r2SCAN predicts that orthorhombic Ta$_4$InPbC$_2$ [Amm2, No. 38] has a mean atomic volume of 15.9 Å3/atom.